PtPd4Mn (#65) by r2SCAN → L* 83, a* 4, b* 0.00, colour coordinate C* (CIELAB) 4
BiPd4La (#216) by r2SCAN → L* 77, a* -1, b* 0.00, colour coordinate C* (CIELAB) 1
MnAgSe2 (#164) by r2SCAN → L* 56, a* -4, b* -10, colour coordinate C* (CIELAB) 11
Zn4Ag3Sc (#123) by r2SCAN → L* 77, a* 4, b* 0.00, colour coordinate C* (CIELAB) 4
La6GeP2Te3 (#12) by r2SCAN+rVV10 → L* 60, a* -4, b* -7, colour coordinate C* (CIELAB) 8
Pd9TiMg2 (#123) by r2SCAN → L* 85, a* 0.00, b* 7, colour coordinate C* (CIELAB) 7
Ni2NbB4 (#71) by r2SCAN → L* 76, a* 0.00, b* 6, colour coordinate C* (CIELAB) 6
ZnCa2SrBa (#123) by r2SCAN → L* 78, a* 1, b* -2, colour coordinate C* (CIELAB) 2
ZnRu2Nb2 (#63) by r2SCAN → L* 81, a* 0.00, b* -3, colour coordinate C* (CIELAB) 3
Na3CeF8 (Pm-3m) by r2SCAN → L* 20, a* -3, b* -6, colour coordinate C* (CIELAB) 6
Ag5Mg4 (#71) by r2SCAN → L* 86, a* 5, b* -3, colour coordinate C* (CIELAB) 6
Sc2TaB6 (P6/mmm) by r2SCAN → L* 74, a* -2, b* -1, colour coordinate C* (CIELAB) 2
Ag5SF5 (#12) by r2SCAN → L* 64, a* 0.00, b* 42, colour coordinate C* (CIELAB) 42
CaAuInAl (Amm2) by r2SCAN → L* 80, a* 2, b* -3, colour coordinate C* (CIELAB) 4
Zn4Au (#87) by r2SCAN → L* 92, a* 0.00, b* 2, colour coordinate C* (CIELAB) 2
ThCr2Si2-type Co2TlS2 by r2SCAN → L* 70, a* -5, b* 13, colour coordinate C* (CIELAB) 14